DFT results

Crystal	Symmetry	Case	measured	Method	Remark	Ionization potential [eV]
In<sub>2</sub>GaAsSb<sub>2</sub>	I-4m2	(100) surface plane, 11.0 Å film	-	mBEEF	-	4.9
ordered Mg<sub>0.4</sub>Cd<sub>0.6</sub>S	I-4m2	(100) surface plane, 6.1 Å film	-	r2SCAN	-	6.1
rubidium hexafluororuthenate(V) (RbRuF<sub>6</sub>)	R-3m	(11-20) surface plane, 7.8 Å film	-	HSE06	-	9.8
SrCaMgP<sub>2</sub>	-	(110) film, about 8 Å thick (on the ordered crystal's own axes), with Hg for the outermost Ca	-	MGGAC	-	4.1
HfSnPtS6	P312	sheet, 1 layer	-	LDA	-	6.7
Li<sub>4</sub>ZnN<sub>2</sub>	R-3m	(11-20) surface plane, 5.4 Å film	-	mBEEF	-	4.1
InSbS	C2/m	sheet, 1 layer	-	r²SCAN+D4	-	5.5
ZnSeF	C2	(100) surface plane, 17.0 Å film	-	HSE06	-	6.3
MgV<sub>2</sub>O<sub>2</sub>F<sub>8</sub>	-	neutral vacancy on the vanadium sublattice in a sheet, 26-atom cell	-	SOGGA	-	9.1
KBiSeTe	R3m	(11-20) surface, 8.7 Å film	-	GAM	-	4.4
LaBiO<sub>4</sub>	C2/c	(001) surface plane, 4.1 Å film	-	BLYP	-	5.6
hafnium oxide (HfO<sub>2</sub>)	C2/m	(100) surface plane, 10.3 Å film	-	HSE06	-	8.2
SrMgH<sub>4</sub>	Cmc2<sub>1</sub>	(010) surface plane, 6.6 Å film	-	PBEsol	-	5.1
Mg<sub>2</sub>Nb<sub>2</sub>O<sub>7</sub>	C2/m	(010) surface plane, 4.4 Å film	-	r2SCAN	-	6.8
RbBeF<sub>3</sub>	P2<sub>1</sub>2<sub>1</sub>2<sub>1</sub>	(001) surface plane, 6.3 Å film	-	r²SCAN+D3(BJ)	-	7.7
Ba<sub>2</sub>CN<sub>2</sub>I<sub>2</sub>	C2/m	(010) surface plane, 9.5 Å film	-	HSE06	-	5.6
SnAu<sub>2</sub>F<sub>8</sub>	P-1	sheet, 1 layer	-	rVV10	-	9.0
SnGeTe2	Fdd2	(100) surface, 10.8 Å film	-	HSE06	-	4.8
Y2Sc5N7	C2/m	(001) surface, 14.3 Å film	-	HISS+SOC	-	4.8
K<sub>2</sub>AgCoH<sub>6</sub>	P-3m1	(11-20) surface plane, 11.2 Å film	-	HISS	-	5.2
ordered SnTe<sub>0.25</sub>S<sub>1.75</sub>	-	neutral vacancy on the tin sublattice (next to 6 S) in a sheet, 36-atom cell	-	PBEsol	doubtful	6.1
In3GaTe4	R-3m	(11-20) surface, 4.3 Å film	-	HISS	-	5.8
lead telluride (PbTe)	P6<sub>3</sub>/mmc	(11-20) surface plane, 9.0 Å film	PbTe (Fm-3m): ionisation energy 5 eV (photoemission threshold)	r2SCAN	-	4.7
SrNiTeO<sub>6</sub>	P312	(11-20) surface plane, 7.5 Å film	-	r²SCAN+rVV10	doubtful: the cells may be in different spin or electronic states, so their differences needn't come from the stated change	6.3
tin monosulfide (SnS)	Cmc2<sub>1</sub>	sheet, 2 layers	SnS (Pnma): ionisation energy 4.71 eV (single crystal, 300 K, XPS)	OFR2	-	4.7
LaPTe	-	(010) film, about 8 Å thick (on the ordered crystal's own axes)	-	r2SCAN	-	4.5
MgPb<sub>4</sub>S<sub>4</sub>Se	C2/m	(010) surface plane, 8.2 Å film	-	HSE06	-	5.2
GeSSe	Pmm2	sheet, 1 layer	-	r²SCAN+rVV10	doubtful	4.8
InCu<sub>3</sub>O<sub>2</sub>	Cmce	(110) surface plane, 6.9 Å film	-	N12	-	4.5
Cs2NaTiCl6	-	(110) film, about 11 Å thick, with I for the outermost Cl	-	r2SCAN	-	4.9
HgZn<sub>2</sub>Te<sub>3</sub>	Imm2	(010) surface plane, 13.2 Å film	-	vdW-DF3-opt2	-	5.1
WMoS2Te2	-	neutral S-on-Te antisite (next to 2 Mo and 1 W) in a sheet, 36-atom cell	-	r2SCAN	doubtful	4.5